Calculated properties

[r2SCAN+rVV10 with HSE06 band edges] Ba1 Ca5 Te6 in C2/m, no. 12, barium-on-calcium antisite, site 4g at 0 0.33 0, in the growth that favours it most: formation energy with Fermi level at valence band top (charge 0) = 0.31 eV
[r2SCAN with HSE06 band edges] Ge2 K2 O7 Zr1 in C2/c, no. 15, fluorine-for-oxygen substitution, site 8f at 0.13 0.06 0.46: zero phonon line (hole capture at charge -1) = 3.96 eV, relaxation energy (hole capture at charge -1) = 1.50 eV, mean phonon energy (hole capture at charge -1) = 57 meV, classical barrier to nonradiative capture (hole capture at charge -1) = 1.01 eV, emission peak if radiative (hole capture at charge -1) = 2.46 eV, emission width at 300 K (hole capture at charge -1) = 0.77 eV
[r2SCAN+rVV10] Br2 La1 O2 Pu1 in P4mm, no. 99: magnetisation = 0.47 T
[DFT-HSE06] Ga1 N1, complex formed by a vacant gallium site and a sulfur-for-nitrogen substitution (remark: S_N–v_Ga can rearrange into a lower defect; another spin is within 0.1 eV): net spin moment (charge +1) = 3 μB
[DFT-r2SCAN] (0001) In1 Ni1 Th1 surface in P-62m, no. 189, top layer Ni2In3, then Th3Ni: work function = 4.47 eV
[DFT-r2SCAN] (10-10) ζ-Cu10Sn3 surface in P63/m, no. 176, top layer 2 Cu, then Cu5Sn: tensile surface stress averaged over directions = 2.3 N/m
[DFT-HSE06] Ni3 P2 Se8 in P-3m1, no. 164: calculated layer band gap = 1.89 eV
[DFT-r2SCAN] (10-11) alpha-YAl3 surface, top layer 2 Al, then Y: tensile surface stress averaged over directions = 0.5 N/m
[DFT-r2SCAN] cubic ZnS, complex formed by a vacant sulfur site and a chlorine-for-sulfur substitution (remark: the host may rearrange around Cl_S–v_S(0)): binding energy (positive if they attract) (Cl_S(+1) + v_S(-1) → Cl_S–v_S(0)) = 0.74 eV
[r2SCAN+rVV10] (103) F4 Te1 surface in P212121, no. 19, top layer half a plane of F, then F (out of TeF3), half a plane of Te2F2, TeF2 (out of TeF3), 2 F, 2 F, half a plane of F and 2 F, from the bulk band edges: ionization energy = 8.54 eV
[r2SCAN+rVV10] Cl7 Te1 Tl3 in Cm, no. 8: energy above hull = 65 meV/atom, cohesive energy = 2.71 eV/atom, density = 4.65 g/cm³, formation energy with spin-orbit coupling = -0.948 eV/atom
[DFT-r2SCAN] pyrochlore Ca2Ru2O7: volume = 12.1 Å³ per atom